Crystal  Case  Functional  Force pulling the SiHO fragment back toward the surface at 8.12 fs [eV/Å]  Force pulling the SiHO fragment back toward the surface at 17.01 fs [eV/Å]  Force pulling the SiHO fragment back toward the surface at 27.51 fs [eV/Å]  Force pulling the SiHO fragment back toward the surface at 41.01 fs [eV/Å]  Force pulling the SiHO fragment back toward the surface at 54.51 fs [eV/Å]  Force pulling the SiHO fragment back toward the surface at 71.01 fs [eV/Å]
Si0.5Ge0.5(100)-(2×1) with one H on each dimer atom, then O added at 0.8 per nm²  recoil ejection of SiHO from the surface, kick along the outward normal to the group SiHO as a whole with ligands that it shared with its neighbours, which has 1 Si-Si, 1 Si-Ge and 1 O-Si bonds to the surface and whose Si lies 1.38 Å below the highest atom, 1.22 nm² cell at 0 K, one trajectory after a recoil of 10.59 eV  r²SCAN molecular dynamics  5.23  5.15  2.96  1.38  1.40  1.24